At the HSE level, rhombohedral silver copper fluoride AgCuF6 (space group R-3, #148) shows a calculated band gap of 2.4 eV.
At the HSE level, the (001) surface of YPdAl (space group Pnma) (15.3 Å film) shows a calculated band gap of 0.0 eV.
At the PET-OMat-S (machine-learned potential) level, the (001) facet of tetragonal Nb-Ga compound NbGa (space group I4_1/amd, #141) (t_film = 14.8 Å) shows an E_surf of 1.9 J m-2.
At the SevenNet-0+D3(BJ) (machine-learned potential) level, the As_Te defect (4-fold site) in monoclinic potassium telluride K2Te5 (space group C2/m, #12) (1 out of 20) shows a ΔE_sub of 0.4 eV.
At the r²SCAN level, the (010) surface of GaAlAsSb (space group Pmc21) (21.6 Å film) shows a conduction band minimum below the vacuum level of 4.3 eV.
According to r²SCAN, the (100) surface of MgGa2GeN4 (space group I-42m) (4.6 Å film) has a mean nearest-neighbour distance of 1.872 Å, a geometric slab thickness excluding atomic radii of 4.316 Å and a smallest interatomic separation of 1.806 Å.
According to PET-OMAD-S (machine-learned potential), monoclinic Ti-Nb compound TiNb4 (space group C2/m, #12) has a bulk elastic modulus of 136 GPa.
At the HSE level, the (100) facet of tetragonal titanium tungsten boride Ti2WB2 (space group P4/mbm, #127) (t_film = 9.0 Å) shows a DOS within ~0.2 eV of EF of 0.363 states/eV per atom.